First-principles data

Compound	Symmetry	measured	Method	Remark	Formation energy [eV per atom]
In5Sb4As	Imm2	-	PET-MAD-S 1.6 (machine-learned potential)	-	-0.3
TiSiO4	Pmc2_1	-	DFT-LDA	doubtful: it includes the strain energy of another functional's geometry	-3.1
Pt2GeSi	Pmc2_1	-	DFT (PBE)	-	-0.6
RuWTa	P3m1	-	PET-OMat-S (machine-learned potential)	-	0.2
PtPdGe2	Pmc21	-	rSCAN	-	-0.5
CaAuGe	P-62m	-	LAK	doubtful: it includes the strain energy of another functional's geometry	-0.5
TaTiGe2Si2	F222	-	DFT (PBEsol)	-	-0.5
WReS2Te2	P-6m2	-	DFT-LDA	doubtful: it includes the strain energy of another functional's geometry	-0.2
ScYO3	P6_3/mmc	-	DFT (PBE)	-	-3.6
Sn4SSe2Te	Pm	-	PET-OMat-S (machine-learned potential)	doubtful: it includes the strain energy of another functional's geometry	-0.4
Al4Te2SeS	P3m1	-	PBE+D3	doubtful: it includes the strain energy of another functional's geometry	-0.5
CuCl	Fm-3m	CuCl (F-43m): formation enthalpy = -137.2 kJ/mol, or -0.711 eV/atom	DFT (PBEsol)	-	-0.3
cubic SrSnO3	Pm-3m	-	DFT (PBEsol)	-	-2.1
ZnPb3S2Te2	P4/mmm	-	MACE-MPA-0 (machine-learned potential)	-	-0.3
CoRuSi4	R-3m	-	DFT (PBEsol)	-	-0.4
In6S7	P2_1/m	-	DFT (PBEsol)	-	-0.6